Calculated properties

Crystal & Symmetry & Method & Result \\
\hline
Ca1 Cu1 O10 Si4 & P4/ncc & r2SCAN meta-GGA & site moments (Cu) 0.71 μB \\
TiTaNi & Fmmm & r2SCAN meta-GGA & site moments (Ti) 0.14 μB; site moments (Ta) -0.04 μB \\
Ag6 F12 Ge1 & R-3 & r2SCAN meta-GGA & site moments (Ag) 0.22 μB \\
Ir1 Mg1 Ni14 & Amm2 & r2SCAN meta-GGA & site moments (Mg) -0.04 μB; site moments (Ir) 0.46 μB \\
C6H12K2MnN8O16 & P-1 & r²SCAN+U+rVV10 & site moments (Mn) 4.24 μB \\
Pd8 Ru1 & I4/mmm & r2SCAN meta-GGA & site moments (Ru) 2.39 μB \\
Cs3 Pu2 Se6 U1 & C2/m & r²SCAN+rVV10 & site moments (U) 2.55 μB; site moments (Pu) 4.92 μB \\
Fe3 Ni1 P2 & Pmc21 & r2SCAN meta-GGA & site moments (Ni) 0.28 μB \\
Cr1 F6 V1 & R-3 & r²SCAN+U & site moments (Cr) 2.44 μB; site moments (V) 1.55 μB \\
Cl6 Na1 Pu1 Sc1 & P-31c & r²SCAN+rVV10 & site moments (Sc) 0.28 μB; site moments (Pu) 5.13 μB \\
KPu2Br8 & P-1 & r²SCAN+U & site moments (Pu) 4.42 μB \\
Ba2MgZn4Ga3 & P-4m2 & r2SCAN meta-GGA & site moments (Mg) 0.04 μB \\
Br8 Li2 Np1 Sr1 & P-1 & r²SCAN+rVV10 & site moments (Np) 2.97 μB \\
Au2 Ni2 Pd5 & P-1 & r2SCAN meta-GGA & site moments (Ni) 1.14 μB \\
Cu1 Pa2 Rb1 S5 & I4/mcm & r2SCAN meta-GGA & site moments (Pa) 0.81 μB \\
Ni1 Pt2 Sc1 & I4/mmm & r2SCAN meta-GGA & site moments (Sc) -0.04 μB; site moments (Ni) 0.74 μB; site moments (Pt) 0.09 μB \\